crystal & symmetry & case & functional & remark & result \\
\hline
HfWO5 & Pmn21 & -3.6% uniaxial strain along [100], other dimensions held & PET-OMat-S (machine-learned potential) & - & E$_{strain}$ 20.63 meV per atom; longitudinal stress in uniaxial tension (+) or compression (−) -13.01 GPa \\
Sn$_{2}$GeSiO$_{8}$ & #65 & ε_[001] = -2.4%, uniaxial & MACE-MPA-0 (machine-learned potential) & - & E$_{strain}$ 6.142 meV per atom; longitudinal stress in uniaxial tension (+) or compression (−) -7.788 GPa \\
AlGa$_{2}$InO$_{6}$ & #146 & -3% strain along [11-20], no Poisson relaxation & MACE-MPA-0+D3(BJ) (machine-learned potential) & - & E$_{strain}$ 10.82 meV per atom; longitudinal stress in uniaxial tension (+) or compression (−) -11.63 GPa \\
ordered W$_{0.5}$Mo$_{0.5}$Se$_{2}$ & #187 & -1.2% isotropic strain within the (0001) plane & PET-MAD-S 1.6+D3(BJ) (machine-learned potential) & - & E$_{strain}$ 3.925 meV per atom; ⟨σ$_{∥}$⟩ (tension positive) -2.569 GPa \\
Ir$_{2}$RuWO$_{8}$ & #47 & -4.5% isotropic strain within the (001) plane & PBE & doubtful & E$_{strain}$ 104.5 meV per atom \\
h-BN & #194 & -1.5% isotropic strain within the (0001) plane & rev-vdW-DF2 & - & E$_{strain}$ 14.07 meV per atom; ⟨σ$_{∥}$⟩ (tension positive) -17.29 GPa \\
BiSbSTe$_{2}$ & #8 & +1.6% isotropic strain within the (100) plane & PET-OMat-S+D3(BJ) (machine-learned potential) & - & E$_{strain}$ 2.624 meV per atom; ⟨σ$_{∥}$⟩ (tension positive) 0.869 GPa \\
NiCu3Al4 & Pmmm & +1.2% uniaxial strain along [100] & PET-OMat-S (machine-learned potential) & - & E$_{strain}$ 0.126 meV per atom; longitudinal stress in uniaxial tension (+) or compression (−) 0.255 GPa \\